formula	space group	system	functional	remark	specific Sharvin conductance, (0001) plane [×10¹⁵ S/m²]	specific Sharvin conductance, (101̄0) plane [×10¹⁵ S/m²]	specific Sharvin conductance, (112̄0) plane [×10¹⁵ S/m²]	specific Sharvin conductance, (101̄1) plane [×10¹⁵ S/m²]
θ-TaN	P6̄m2	r2SCAN structure	r2SCAN + spin-orbit coupling	its Fermi surface is small, so slight doping could change this greatly	0.00937	0.0116	0.0116	0.0110